| Formula | Space group | System | Functional | Mean outward shift of the defect site's first shell of neighbours [Å] | Largest shift of a host atom [Å] |
|---|---|---|---|---|---|
| In2PBi | #122 | neutral Bi monovacancy, calculated in a cell of 32 atoms | r2SCAN | -0.321 | 0.345 |
| Ba2PdAu3Zn4 | P-4m2 | neutral Au vacancy (5-fold site), 30-atom cell | r2SCAN | -0.090 | 0.308 |
| InGa3Te2Se2 | #156 | neutral In-on-Se antisite defect (site 3 of 4), calculated in a cell of 48 atoms | r2SCAN+D3(BJ) | 0.174 | 0.221 |
| TlCrF6 | R-3 | neutral Cr-on-Tl antisite, 32-atom cell | r2SCAN | -0.241 | 0.326 |
| Fe2CrCSn | P4/mmm | neutral Fe-on-Cr antisite, 30-atom cell | r2SCAN | -0.076 | 0.076 |
| Mo3Cu4Al4 | #8 | neutral Cu monovacancy (site 1 of 4), calculated in a cell of 33 atoms | r2SCAN | -0.007 | 0.086 |
| Hf2TaSSe5 | #156 | neutral S-on-Se antisite defect (site 5 of 5), calculated in a cell of 36 atoms | r2SCAN+D3(BJ) | -0.025 | 0.026 |
| ScGa4AlN6 | #156 | neutral Sc-on-Ga antisite defect (site 1 of 4), calculated in a cell of 36 atoms | HSE06 | 0.110 | 0.122 |
| HfZr3S4Se4 | #156 | neutral S monovacancy (next to 1 Hf and 2 Zr), calculated in a cell of 36 atoms | r2SCAN+D3(BJ) | 0.381 | 0.382 |
| Ti8CO4 | #115 | neutral Ti monovacancy (next to 3 O), calculated in a cell of 26 atoms | r2SCAN | -0.023 | 0.160 |
| PdNi2Si2 | P4/mbm | neutral Pd-on-Ni antisite, 30-atom cell | r2SCAN | 0.048 | 0.093 |
| MgRh6Si4 | #187 | neutral Si-on-Rh antisite defect (5-fold site), calculated in a cell of 33 atoms | r2SCAN | 0.161 | 0.251 |
| Sc2AgGa | #225 | neutral Ga-on-Ag antisite defect, calculated in a cell of 32 atoms | r2SCAN | -0.035 | 0.054 |
| MgO | #72 | neutral O monovacancy (site 1 of 3), calculated in a cell of 48 atoms | r2SCAN | 0.019 | 0.043 |
| Nb5Pd2 | #139 | neutral Pd-on-Nb antisite defect (next to 9 Nb and 5 Pd), calculated in a cell of 35 atoms | r2SCAN | -0.001 | 0.040 |
| SrPb3S4 | Cmmm | neutral Pb vacancy (site 1 of 2), 32-atom cell | r2SCAN | 0.070 | 0.126 |